hexagonal C(0001) on AgInTe2(110) was studied in r2SCAN+rVV10 with HSE06 band edges (remark: this method failed a lab check: a barrier's change between two metals on one substrate), where its Schottky barrier to the conduction band equals 0.09 eV and its Schottky barrier to the valence band equals 0.71 eV.

ScPd3(110) on cubic CdS(110) was studied in r2SCAN+rVV10 with HSE06 band edges (remark: this method failed a lab check: a barrier's change between two metals on one substrate), where its Schottky barrier to the conduction band equals 0.56 eV and its Schottky barrier to the valence band equals 1.55 eV.

PtGe/InGaAs2(001) was studied in r2SCAN with HSE06 band edges (remark: this method failed a lab check: a barrier's change between two contacts on one III–V crystal; this method failed a lab check: a barrier's change between two nitrides or other such compounds on Si or Ge), where its Schottky barrier to the conduction band equals 0.12 eV and its Schottky barrier to the valence band equals 0.40 eV.

VB2/ZnO(000-1) was studied in r2SCAN with HSE06 band edges (remark: this method failed its lab check), where its Schottky barrier to the conduction band equals 0.29 eV and its Schottky barrier to the valence band equals 2.20 eV.

Within r2SCAN with hybrid band edges, a 4H-SiC channel with an a-Ta2Ti2O9 dielectric (remark: a learned potential made the glass; this method failed a lab check: barrier for electrons) is found to have an Ec(Ta2Ti2O9) - Ec(4H-SiC) of -0.061 eV.

Within DFT-HSE06, Sn_Si at the B-type CoSi2/Si(111) interface (1.95×10¹⁴ cm⁻²) (remark: an idealized interface; the same calculation in r2SCAN failed its lab check) is found to have a Schottky barrier height for electrons of 0.62 eV and a hole barrier height of 0.54 eV.

Within r2SCAN with HSE06 band edges, Ni2Si/O-terminated diamond(110) (remark: this method failed its lab check) is found to have a Schottky barrier to the conduction band of 3.79 eV and a Schottky barrier to the valence band of 1.50 eV.

Within r2SCAN with HSE06 band edges, HfOs on 4H-SiC(000-1) (remark: this method failed its lab check) is found to have a Schottky barrier to the conduction band of 1.77 eV and a Schottky barrier to the valence band of 1.37 eV.

Within r2SCAN with HSE06 band edges, Na/AlGaN2(10-10) (remark: this method failed its lab check) is found to have a Schottky barrier to the conduction band of 1.63 eV and a Schottky barrier to the valence band of 2.55 eV.

Pb(001) deposited on ZrSiO4(101) (zircon type) was studied in r2SCAN+rVV10 with HSE06 band edges, where its Schottky barrier to the conduction band equals 2.46 eV.

the Ti3C2Cl2–HfS2 monolayer interface was studied in r2SCAN+rVV10 with HSE06 band edges (remark: this method failed a lab check: a barrier's change between two contacts, against spectra), where its Schottky barrier to the conduction band equals 0.252 eV and its Schottky barrier to the valence band equals 1.801 eV.

CoPt(100) on AlP(110) was studied in r2SCAN+rVV10 with HSE06 band edges (remark: this method failed a lab check: a barrier's change between two metals on one substrate), where its Schottky barrier to the conduction band equals 1.01 eV and its Schottky barrier to the valence band equals 1.25 eV.

Within r2SCAN with HSE06 band edges, BaSi6/4H-SiC(000-1) (remark: this method failed its lab check) is found to have a Schottky barrier to the conduction band of 1.82 eV and a Schottky barrier to the valence band of 1.32 eV.

Within r2SCAN with HSE06 band edges, Sc3CoC4/diamond(110) (remark: this method failed its lab check) is found to have a Schottky barrier to the conduction band of 4.37 eV and a Schottky barrier to the valence band of 0.93 eV.

Cr on Si(111) was studied in r2SCAN with HSE06 band edges, where its Schottky barrier to the conduction band equals 0.57 eV and its Schottky barrier to the valence band equals 0.55 eV. In the lab, Cr on Si shows a Schottky barrier for electrons of 0.61 eV (n-type Si) and a Schottky barrier for holes of 0.5 eV (thick diode, I-V).

Within r2SCAN with HSE06 band edges, Ta2Si/Si(100) (remark: this method failed its lab check) is found to have a Schottky barrier to the conduction band of 0.32 eV and a Schottky barrier to the valence band of 0.80 eV.

Pm-3m FeNi3(111) on R-3c InF3(0001) was studied in r2SCAN+rVV10 with HSE06 band edges (remark: this method failed a lab check: a barrier's change between two metals on one substrate), where its Schottky barrier to the conduction band equals 0.23 eV and its Schottky barrier to the valence band equals 6.21 eV.

NiGa/α-Ga2O3(0001) was studied in r2SCAN with HSE06 band edges (remark: this method failed its lab check), where its Schottky barrier to the conduction band equals 0.74 eV and its Schottky barrier to the valence band equals 3.88 eV.

a 3C-SiC channel with an a-Ti0.6Zr0.4O2 dielectric was studied in r2SCAN with hybrid band edges (remark: a learned potential made the glass; this method failed its lab check), where its Ec(Ti0.6Zr0.4O2) - Ec(3C-SiC) equals 1.123 eV and its Ev(3C-SiC) - Ev(Ti0.6Zr0.4O2) equals 1.625 eV.

amorphous Zr0.7La0.3O1.13N0.48 on monolayer MoS2 was studied in r2SCAN with hybrid band edges (remark: a learned potential made the glass; this method failed its lab check), where its Ec(Zr0.7La0.3O1.13N0.48) - Ec(MoS2) equals 2.581 eV and its Ev(MoS2) - Ev(Zr0.7La0.3O1.13N0.48) equals -0.789 eV.

Te_Si at the B-type NiSi2/Si(111) interface (1.95×10¹⁴ cm⁻²) was studied in DFT-r2SCAN (remark: an idealized interface; this method failed its lab check), where its Schottky barrier height for electrons equals 0.20 eV and its hole barrier height equals 0.58 eV.

Within r2SCAN+rVV10 with HSE06 band edges, CuAu(101) deposited on AlF3(01−12) (rhombohedral trifluoride type) is found to have a Schottky barrier to the conduction band of 2.48 eV.

Within DFT-r2SCAN, interfacial antimony impurity on silicon lattice sites, PtSi(110) on Si(111) (1.3×10¹⁴ cm⁻²) (remark: an idealized interface; this method failed its lab check) is found to have a Schottky barrier height for electrons of 0.31 eV and a hole barrier height of 0.46 eV.

Within r2SCAN with HSE06 band edges, Li/GaAs(110) (remark: this method failed a lab check: a barrier's change between two contacts on one III–V crystal; this method failed a lab check: a barrier's change between two nitrides or other such compounds on Si or Ge) is found to have a Schottky barrier to the conduction band of 0.50 eV and a Schottky barrier to the valence band of 0.73 eV.